DFT results

[r²SCAN+rVV10] free-standing (101) slab of polar orthorhombic (Pca21) ZrO2 with 8 cation layers, polar axis c, with 4 H2O taken up on each face per 37 Å² cell (remark: not checked against measurements; includes the effect of the field from its faces' net charge; it may have no barrier to the lower form; only metastable): excess stress per surface in the direction of the 5.06 Å cell edge (positive values tensile) = -1.41 N/m, excess stress per surface transverse to the 5.06 Å cell edge (positive values tensile) = -0.63 N/m, absolute excess shear stress per surface along the 5.06 Å lattice vector = 0.41 N/m